Q: What does r2SCAN meta-GGA give for a Zn atom (bonded to 4 O; 3.78 Å from the defect) at interstitial H (charge -1; as H on metal; nearest metals Zn at 1.7 Å, In at 2.0 Å, Ga at 2.4 Å, Zn at 3.0 Å and Ga at 3.1 Å) in amorphous InGaZnO4 quenched at 3 K/ps (remark: not checked against measurements; a learned potential made the glass; usually not the lowest form at this charge; without the cell's charged background, about 0.2 eV higher per unit of positive charge; with the core hole its sign may differ)?
A: The ΔE_B(Zn 1s, initial state) with respect to the pristine-film Zn average is 0.08 eV and the Zn 1s binding energy shift in the initial-state approximation, relative to the same atom without the defect is -0.24 eV.

Q: What does r2SCAN meta-GGA give for a Zn atom (bonded to 4 O; 3.60 Å from the defect) at an O vacancy holding one H (charge -1; as H on metal; the missing O was bonded to 4 Zn; nearest metals Zn at 1.1 Å, Zn at 1.6 Å, Zn at 2.2 Å, Zn at 3.2 Å and Zn at 3.3 Å) in amorphous InGaZnO_x (In/Ga/Zn molar ratio 1/1/4) (remark: not checked against measurements; a learned potential made the glass; metals trap two of the electrons, and in HSE06 such forms are almost never as stable as charge +1; includes a lasting rearrangement of the glass; without the cell's charged background, about 0.2 eV higher per unit of positive charge; with the core hole its sign may differ)?
A: The ΔE_B(Zn 1s, initial state) with respect to the pristine-film Zn average is 0.59 eV and the Zn 1s binding energy shift in the initial-state approximation, relative to the same atom without the defect is 0.48 eV.